Computed values

BeSnAsP (Cc), (021) slab
functional: DFT-r2SCAN
γ_surf: 0.94 J m-2

alpha-LiFeO2-type LiInO₂, (103) slab
functional: r²SCAN+rVV10
γ_surf: 1.26 J m-2

TaCr₂ (P6₃/mmc), (10-11) slab, spin polarisation off
functional: DFT-r2SCAN
γ_surf: 3.65 J m-2

Nb₅Te₄ (I4/m), (210) slab
functional: DFT-r2SCAN
γ_surf: 0.38 J m-2